Within LAK on r2SCAN+rVV10 geometries, 2H-WSe₂ (space group P63/mmc) with Re replacing 4.17% of the W atoms (6.7×10²⁰ cm⁻³) (bulk layered crystal, periodic array of neutral dopants, at the undoped r2SCAN+rVV10 lattice, site symmetry mm2, no spin-orbit coupling) (remark: not checked against measurements; another form is close in energy, and other methods may prefer it) is found to have a calculated mean energy of the majority-spin Re d level in the gap (above the valence band edge) of 0.75 eV, a calculated bottom of the majority-spin Re d level in the gap (above the valence band edge) of 0.55 eV, a calculated top of the majority-spin Re d level in the gap (above the valence band edge) of 0.840 eV, a filling of the majority-spin Re d level in the gap of 100 % and a share on Re of the majority-spin Re d level in the gap of 31 %.